DFT results

We ran r2SCAN+rVV10 on a single B adatom on a WSe₂ monolayer (remark: not checked against measurements; a lower site may have been missed; one such structure, met by chance) and found that its adsorption energy from the free atom, once it has entered or rearranged the surface is -3.508 eV. We ran GGA-PBEsol on a single Ru adatom at a close-packed step on vicinal Pd(100) (remark: the same calculation in r2SCAN+rVV10 missed its lab check on metal adatoms; one such structure, met by chance) and found that its adsorption energy from the free atom, once it has entered or rearranged the surface is -6.377 eV. When an isolated Rh atom adsorbed at the B-type ledge of Zn(0001) (triangular microfacet geometry) is calculated with r2SCAN+rVV10 (remark: this method missed its lab check on metal adatoms; probably depends on the cell's size; one such structure, met by chance), the adsorption energy from the free atom, once it has entered or rearranged the surface is -6.046 eV. When a single Mn adatom at a B step (with a triangular microfacet) of Al(111) is calculated with r2SCAN+rVV10 (remark: this method missed its lab check on metal adatoms; one such structure, met by chance), the adsorption energy from the free atom, once it has entered or rearranged the surface is -3.367 eV. When a single N adatom on bare α-quartz SiO2(0001), closed by siloxane bridges is calculated with r2SCAN+rVV10 (remark: not checked against measurements; one such structure, met by chance), the adsorption energy from the free atom, once it has entered or rearranged the surface is -0.168 eV. When a single W adatom on the Cu_0.75Pb_0.25 top layer of Cu(111) is calculated with r2SCAN+rVV10 (remark: this method missed its lab check on metal adatoms; functionals disagree on its spin; the added element's arrangement is assumed; one such structure, met by chance), the adsorption energy from the free atom, once it has entered or rearranged the surface is -5.369 eV.